Within r2SCAN+rVV10 shifted to the HSE06 gap, Na₃HoCl₆ (P2₁/c) (remark: 4f levels left out) is found to have an onset of direct absorption at 1 per μm of 6.90 eV, a theoretical onset above band gap of 0.11 eV, an onset of direct absorption at 10 per μm of 6.96 eV, a direct absorption at 589 nm of 0.00 per μm and an efficiency of an ideal solar cell 0.5 μm thick by direct absorption of 0.0 %. Within r2SCAN meta-GGA, the Mössbauer signal from 119Sn nuclei in CdNiSnO₄ (Imma) is found to have an isomer shift against CaSnO3 or SnO2 (Sn) of 0.32 mm/s, a quadrupole splitting (Sn) of 1.01 mm/s, a field gradient Vzz (Sn) of -11.2 ×10²¹ V/m² and a field gradient's asymmetry (Sn) of 0.75. Within r2SCAN meta-GGA, Tl₂EuP₄O₁₂ (I4̄) is found to have an other spins edge below the valence band top of 4.69 eV and an other spins edge above the conduction band bottom of 0.05 eV. Within r2SCAN meta-GGA, CaHg₄F₁₂ (I4/mmm) is found to have a nearest neighbours (Hg–F) of 2.14 Å and a nearest neighbours (Ca–F) of 2.39 Å. Within r2SCAN meta-GGA, Zr6AuBi (I4/mmm) is found to have a states at the Fermi level per eV per atom of its element (Zr 4d) of 1.22, a states at the Fermi level per eV per atom of its element (Au 5d) of 0.099, a states at the Fermi level per eV per atom of its element (Bi 6s) of 0.022 and a states at the Fermi level per eV per atom of its element (Bi 6p) of 0.26. Within r2SCAN+U, Cu₃MgCr₄O₁₂ (Im3̄) is found to have a log moment slope with log volume of 0.57 and a hydrostatic bulk modulus of 227 GPa. La₃PtSi₃ (Imm2) was studied in r2SCAN meta-GGA, where its states at the Fermi level per eV per atom of its element (La 5d) equals 0.81, its states at the Fermi level per eV per atom of its element (La 4f) equals 0.075, its states at the Fermi level per eV per atom of its element (Pt 5d) equals 0.15 and its states at the Fermi level per eV per atom of its element (Si 3p) equals 0.24. ordered Rb₀.₅Li₁.₅S (C2/m) was studied in r2SCAN meta-GGA, where its theoretical least direct gap equals 3.73 eV.